Simulation summary

formula, space group, functional, formation enthalpy [eV per atom]
LaRu2Al2, I4/mmm, rMS-RPBEl, -0.42